Crystal	Space group	Case	Theory	Result
FeSb₃Se₄Y₈	R3̄m, No. 166	-	SevenNet-l3i5 (machine-learned potential)	max. Γ phonon freq. (computed cell) 169.0 1/cm
BiIn₃Te₄	Pmmn, No. 59	lead replacing indium (site 2 of 2), 1 out of 12	PBEsol	cell parameter a 6.264 Å; b lattice parameter 12.55 Å; c lattice constant 6.262 Å; average nearest-neighbor distance at the 6-coordinate dopant site 3.179 Å; ΔV_atom/V_atom 0.872 %
CuIr₄P₃Y₂	P4̄m2, No. 115	-	PBEsol	DOS near E_F (about ±0.4 eV) 0.355 states/eV per atom
FePt₁₄Ti	P4/mmm, No. 123	neutral platinum monovacancy (site 5 of 5), supercell of 32 atoms	vdW-DF-cx	DOS near E_F (about ±0.4 eV) 1.051 states/eV per atom; spin polarization near the Fermi level -2.22 %; total spin moment per cell 8.583 Bohr magnetons; maximum spin magnetic moment on a single atom 3.222 Bohr magnetons